DFT results

At the r2SCAN+rVV10 shifted to the HSE06 gap level, C5H10N2O8Zn (P-1, No. 2) shows a RI (long-wavelength limit) of 1.64, a high-frequency dielectric constant of 2.69, an index of refraction at 589 nm of 1.66, an optical anisotropy Δn in the long-wavelength limit of 0.267, a birefringence value (Δn) at λ = 589 nm of 0.295 and an Abbe no. of 34.

According to r2SCAN meta-GGA, La2CoIr4P3 (P-4m2, No. 115) has a 5d-projected electron count per Ir site in the occupied bands of 7.9, a DOS-weighted average of E − E_F over occupied Ir 5d states of -3.68 eV, a 3p-projected electron count per P site in the occupied bands of 3.5 and a DOS-weighted average of E − E_F over occupied P 3p states of -5.38 eV.

According to r2SCAN meta-GGA, LaPtGeSi (Cmcm) has a bulk modulus B of 114 GPa.

At the r2SCAN+rVV10 level, K4PaPu3Te8 (R-3m, No. 166) shows a Fermi-level DOS projected onto Pa 6d orbitals (per eV per Pa atom) of 0.12, a Fermi-level DOS projected onto Pa 5f orbitals (per eV per Pa atom) of 1.00, a Fermi-level DOS projected onto Pu 6d orbitals (per eV per Pu atom) of 0.14, a Fermi-level DOS projected onto Pu 5f orbitals (per eV per Pu atom) of 3.16, a Fermi-level DOS projected onto Te 5s orbitals (per eV per Te atom) of 0.002 and a Fermi-level DOS projected onto Te 5p orbitals (per eV per Te atom) of 0.021.